La2NiN3 (space group Immm); r²SCAN; CIELAB lightness: 63; CIELAB red-green coordinate a*: -5; color parameter b*: 5; CIELAB chroma C*: 7
cubic ScZrFe$_{2}$ (space group Fm-3m); r²SCAN; CIELAB lightness: 80; CIELAB red-green coordinate a*: 2; color parameter b*: 8; CIELAB chroma C*: 8
SrPd2Al3 (space group Cmcm); r²SCAN; CIELAB lightness: 76; CIELAB red-green coordinate a*: 0.00; color parameter b*: 2; CIELAB chroma C*: 2
tetragonal Zr$_{2}$Pt$_{9}$Au (space group P4/mmm); r²SCAN; CIELAB lightness: 84; CIELAB red-green coordinate a*: -5; color parameter b*: 5; CIELAB chroma C*: 7
Sc2MgCSb (space group P4/mmm); r²SCAN; CIELAB lightness: 68; CIELAB red-green coordinate a*: 1; color parameter b*: -5; CIELAB chroma C*: 5
rhombohedral As$_{10}$Te$_{3}$ (space group R-3m); r2SCAN+rVV10; CIELAB lightness: 84; CIELAB red-green coordinate a*: 2; color parameter b*: -5; CIELAB chroma C*: 6
cubic Tm$_{3}$Ni$_{6}$Al$_{2}$ (space group Im-3m); r²SCAN; CIELAB lightness: 85; CIELAB red-green coordinate a*: -2; color parameter b*: 10; CIELAB chroma C*: 10
orthorhombic ScCd$_{7}$ (space group Cmcm); r²SCAN; CIELAB lightness: 84; CIELAB red-green coordinate a*: 2; color parameter b*: -2; CIELAB chroma C*: 3
orthorhombic Ba$_{2}$NiRhSn$_{4}$ (space group Amm2); r²SCAN; CIELAB lightness: 70; CIELAB red-green coordinate a*: 0.00; color parameter b*: -3; CIELAB chroma C*: 3
SrRhAs2 (space group Cmcm); r²SCAN; CIELAB lightness: 72; CIELAB red-green coordinate a*: 0.00; color parameter b*: 3; CIELAB chroma C*: 3
LaRh2Ga2 (space group I4/mmm); r²SCAN; CIELAB lightness: 78; CIELAB red-green coordinate a*: -1; color parameter b*: 5; CIELAB chroma C*: 5
tetragonal Mn$_{3}$Rh (space group I4/mmm); r²SCAN; CIELAB lightness: 81; CIELAB red-green coordinate a*: 0.00; color parameter b*: 3; CIELAB chroma C*: 3
tetragonal Ca$_{2}$Ir$_{3}$CuGe$_{4}$ (space group P-4m2); r²SCAN; CIELAB lightness: 80; CIELAB red-green coordinate a*: 7; color parameter b*: 10; CIELAB chroma C*: 12
tetragonal EuFe$_{4}$Al$_{8}$ (space group I4/mmm); r²SCAN; CIELAB lightness: 74; CIELAB red-green coordinate a*: 4; color parameter b*: -2; CIELAB chroma C*: 4
PdAuSn4 (space group P21/c); r²SCAN; CIELAB lightness: 87; CIELAB red-green coordinate a*: 0.00; color parameter b*: 1; CIELAB chroma C*: 1
orthorhombic MoRu$_{6}$Al$_{5}$ (space group Cmmm); r²SCAN; CIELAB lightness: 76; CIELAB red-green coordinate a*: -1; color parameter b*: -4; CIELAB chroma C*: 4
orthorhombic LaCuGa$_{2}$ (space group Cmcm); r²SCAN; CIELAB lightness: 82; CIELAB red-green coordinate a*: -1; color parameter b*: 3; CIELAB chroma C*: 3
orthorhombic CaPd$_{3}$As (space group Imma); r²SCAN; CIELAB lightness: 78; CIELAB red-green coordinate a*: 1; color parameter b*: 1; CIELAB chroma C*: 2
ScSi2 (space group Cmcm); r²SCAN; CIELAB lightness: 77; CIELAB red-green coordinate a*: 1; color parameter b*: 4; CIELAB chroma C*: 5
cubic AuGaAl (space group F-43m); r²SCAN; CIELAB lightness: 68; CIELAB red-green coordinate a*: 22; color parameter b*: -13; CIELAB chroma C*: 25
tetragonal Ni$_{5}$SbSe$_{2}$ (space group I4/mmm); r2SCAN+rVV10; CIELAB lightness: 82; CIELAB red-green coordinate a*: -4; color parameter b*: 13; CIELAB chroma C*: 14
Mg8Pd2Ga (space group Cm); r²SCAN; CIELAB lightness: 90; CIELAB red-green coordinate a*: -1; color parameter b*: 1; CIELAB chroma C*: 2
orthorhombic Sr$_{2}$Pd$_{3}$Sn$_{4}$ (space group Fmmm); r²SCAN; CIELAB lightness: 81; CIELAB red-green coordinate a*: 0.00; color parameter b*: 4; CIELAB chroma C*: 4
monoclinic Ca$_{2}$CuAu (space group P2$_{1}$/m); r²SCAN; CIELAB lightness: 80; CIELAB red-green coordinate a*: -4; color parameter b*: 3; CIELAB chroma C*: 5
hexagonal ZrTiCSe (space group P6$_{3}$mc); r²SCAN; CIELAB lightness: 69; CIELAB red-green coordinate a*: 1; color parameter b*: 9; CIELAB chroma C*: 9
cubic Mo$_{6}$AlSn (space group Pm-3); r²SCAN; CIELAB lightness: 82; CIELAB red-green coordinate a*: -1; color parameter b*: 2; CIELAB chroma C*: 3
tetragonal SrPd$_{3}$B (space group I4mm); r²SCAN; CIELAB lightness: 77; CIELAB red-green coordinate a*: -1; color parameter b*: 2; CIELAB chroma C*: 2
orthorhombic Y$_{2}$RhAuIn$_{4}$ (space group Amm2); r²SCAN; CIELAB lightness: 77; CIELAB red-green coordinate a*: 3; color parameter b*: 1; CIELAB chroma C*: 3
tetragonal Ti$_{2}$MoNi (space group P4/mmm); r²SCAN; CIELAB lightness: 84; CIELAB red-green coordinate a*: -5; color parameter b*: 5; CIELAB chroma C*: 7
monoclinic Hf$_{2}$RhGa$_{3}$ (space group Cm); r²SCAN; CIELAB lightness: 76; CIELAB red-green coordinate a*: 2; color parameter b*: 3; CIELAB chroma C*: 3
tetragonal MoPd$_{4}$Pt$_{4}$ (space group I4/mmm); r²SCAN; CIELAB lightness: 89; CIELAB red-green coordinate a*: 0.00; color parameter b*: 2; CIELAB chroma C*: 2
La3Zn2Si4 (space group C2/m); r²SCAN; CIELAB lightness: 74; CIELAB red-green coordinate a*: 1; color parameter b*: 6; CIELAB chroma C*: 6